Simulation summary

According to DFT-r2SCAN, MgGa2 (R-3m) has an in-plane ρλ product of 8.280 10⁻¹⁶ Ω m² and a ρλ product along [001] of 13.06 10⁻¹⁶ Ω m².
According to DFT-r2SCAN, Sc2MgZn (P4/mmm) (on the lattice of Sc2AgZn) has an in-plane ρλ product of 13.38 10⁻¹⁶ Ω m² and a ρλ product along [001] of 13.92 10⁻¹⁶ Ω m².
According to DFT-PBEsol, Ba2NiGe (R3m) (on the lattice of Ba2PdGe) has an in-plane ρλ product of 41.27 10⁻¹⁶ Ω m² and a ρλ product along [001] of 167.3 10⁻¹⁶ Ω m².
At the r2SCAN+rVV10 level, V2In (I4/mmm) (+3% uniaxial strain along [001], other dimensions held) shows an in-plane ρλ product of 9.001 10⁻¹⁶ Ω m², a ρλ product along [001] of 54.75 10⁻¹⁶ Ω m², an E(ε) − E(0) of 8.980 meV atom⁻¹ and a uniaxial tensile stress (negative in compression) of 5.930 GPa.
According to DFT-r2SCAN, BaIrNiAu (R3m) has an in-plane ρλ product of 14.59 10⁻¹⁶ Ω m² and a ρλ product along [001] of 108.0 10⁻¹⁶ Ω m².
According to DFT-r2SCAN, LiNiTe2 (R-3m) has an in-plane ρλ product of 11.20 10⁻¹⁶ Ω m² and a ρλ product along [001] of 18.25 10⁻¹⁶ Ω m².
At the DFT-PBEsol level, LaPt3Zn2 (P6/mmm) shows an in-plane ρλ product of 21.45 10⁻¹⁶ Ω m², a ρλ product along [001] of 9.048 10⁻¹⁶ Ω m², a Hill-averaged Poisson ratio of 0.290, a polycrystalline longitudinal sound velocity of 4.437 km/s, a S-wave velocity of the polycrystalline material of 2.413 km/s and a θD from elastic constants of 308.0 K.
According to r2SCAN+SOC, rock-salt HfN (-0.8% uniaxial strain along [111]) has an in-plane ρλ product of 6.757 10⁻¹⁶ Ω m², a ρλ product along [001] of 6.880 10⁻¹⁶ Ω m², an E(ε) − E(0) of 0.706 meV atom⁻¹ and a uniaxial tensile stress (negative in compression) of -2.517 GPa.
According to DFT-r2SCAN, InAlZn2 (P4/mmm) (on the lattice of InAlSn2) has an in-plane ρλ product of 6.873 10⁻¹⁶ Ω m² and a ρλ product along [001] of 9.691 10⁻¹⁶ Ω m².
According to GAM, ScHfN2 (P4/mmm) has an in-plane ρλ product of 10.70 10⁻¹⁶ Ω m² and a ρλ product along [001] of 11.24 10⁻¹⁶ Ω m².
According to DFT-PBEsol, LaTiPt2Ge2 (P-3m1) has an in-plane ρλ product of 23.08 10⁻¹⁶ Ω m², a ρλ product along [001] of 14.26 10⁻¹⁶ Ω m², a Hill-averaged Poisson ratio of 0.325, a polycrystalline longitudinal sound velocity of 4.371 km/s, a S-wave velocity of the polycrystalline material of 2.227 km/s and a θD from elastic constants of 280.0 K.
At the DFT-PBEsol level, La3AuZn2 (P4/mmm) shows an in-plane ρλ product of 12.01 10⁻¹⁶ Ω m², a ρλ product along [001] of 15.61 10⁻¹⁶ Ω m², a Hill-averaged Poisson ratio of 0.318, a polycrystalline longitudinal sound velocity of 3.351 km/s, a S-wave velocity of the polycrystalline material of 1.732 km/s and a θD from elastic constants of 196.6 K.